DFT results

Pb3ZrHfSnO9 in Pm by r²SCAN => volume 14 Å³/atom